trigonal ordered In0.5Al0.5Se0.5Te0.5 (P3m1, trigonal), free-standing 2D crystal, 2 monolayers by rev-vdW-DF2 => mean distance to the nearest neighbour 2.662 Å, height between the outermost atoms 13.76 Å, mean spacing of the layers 8.616 Å
HfNbC2, (11-20) film, about 8 Å thick ({110} on the underlying cubic axes), with V for the outermost Nb by GGA-PBE => mean distance to the nearest neighbour 2.128 Å, height between the outermost atoms 6.332 Å, distance from a replaced site to the nearest atom of the rest of the film 1.990 Å
orthorhombic CdMg2O3(010) surface (Immm, orthorhombic), 4.4 Å slab by GGA-PBEsol => mean distance to the nearest neighbour 2.150 Å, distance between the film's outermost nuclei 2.497 Å, shortest distance between two atoms 2.105 Å
monoclinic ordered Ga0.75Al0.25P0.25As0.75(010) surface (Cm, monoclinic), 9.9 Å slab by r²SCAN => mean distance to the nearest neighbour 2.390 Å, distance between the film's outermost nuclei 8.485 Å, shortest distance between two atoms 2.320 Å
monoclinic In2SbBi(010) surface (P21/m, monoclinic), 7.2 Å slab by GGA-PBEsol => mean distance to the nearest neighbour 3.106 Å, distance between the film's outermost nuclei 4.832 Å, shortest distance between two atoms 3.002 Å
rhombohedral W3NbS4Se4 (R3m, rhombohedral), free-standing 2D crystal, 1 ML by PBE+D3(BJ) => mean distance to the nearest neighbour 2.461 Å, height between the outermost atoms 3.249 Å, lattice constant a 6.542 Å
AlB2 (P6/mmm), (11-20) surface, 6.0 Å film by GGA-PBEsol => mean distance to the nearest neighbour 1.904 Å, distance between the film's outermost nuclei 4.891 Å, shortest distance between two atoms 1.660 Å
tetragonal Ag2KAsO4(100) surface (I-42m, tetragonal), 14.7 Å slab by r²SCAN => mean distance to the nearest neighbour 1.974 Å, distance between the film's outermost nuclei 13.68 Å, shortest distance between two atoms 1.689 Å